Simulation summary

Formula & Case & Theory & Remark & Result \\
\hline
H_O defect, a single H in place of O, in a-Ga$_2$O$_3$ & charge -1, with H bonded to Ga at 1.59 Å, Ga at 2.01 Å, and 2.35 Å from the nearest O & r2SCAN & a learned potential made the glass; this method's wavenumbers just missed their lab check & highest harmonic wavenumber of H 1827 cm^-1; Bader charge of H -0.46 e \\
near-interface As dangling-bond trap with Al, Ga and In back bonds (one of each) for Al$_2$O$_3$ on As-terminated In$_{0.5}$Ga$_{0.5}$As(001) & 1.0 Å into the In0.5Ga0.5As from interface 2, the lower As-terminated (001) face of In0.5Ga0.5As against Al2O3, total charge +1, reaction: As-H + H on an anion → bare As + H2 & HISS & one path at one site in one model; the bonds that change differ from those named; an end point may not be fully relaxed; more than one step, with one saddle converged; the path dips below its start; a lower spin state wasn't relaxed; not checked against measurements & energy barrier from the initial state to the transition state 1.51 eV \\
pristine (0001) facet of Co & ordered monolayer of the amine C8H19N (R-NH2 → RNH2*, R = octyl), 5.44 molecules per nm², 2 per cell & optB88-vdW on rev-vdW-DF2 geometries & not checked against measurements & per-molecule reaction energy ΔE$_r$ (from the uncoated surface and gaseous reactant, ΔE$_r$ < 0 favorable) -1.58 eV \\
metal-insulator-metal stack (amorphous Al$_2$O$_3$, TiN(001) electrodes, O excess of 5.2 atoms/nm²) & added Al atom (bonded to 5 O at 1.84 to 2.02 Å and 1 N at 2.04 Å; 2.0 Å into the amorphous Al2O3 from the electrode's outer plane) at Al on Ti's site (2.0 Å into the amorphous Al2O3 from the electrode's outer plane) in a stack & r2SCAN ΔSCF & atoms' shifts narrowly missed their lab check; one small model of the interface; the stack has a lower, rebuilt form; includes a wider rearrangement of the stack; atoms move off their sites; the shift's zero is unsure by a few tenths of an eV; the frozen core made Al's shifts 12% off in test molecules & Al 2p core-level shift relative to the mean binding energy 3 to 5.5 Å from the metal in defect-free amorphous Al$_2$O$_3$ 0.02 eV \\